Calculated properties

Task: estimate the r²SCAN, with independent particles result for In2AgY (space group I4/mmm) (gap: HSE06).
Answer: layer thickness d (OD = 3, λ = 193 nm) 60 nm, film n at 193 nm 0.91 and film extinction coefficient at 193 nm 1.90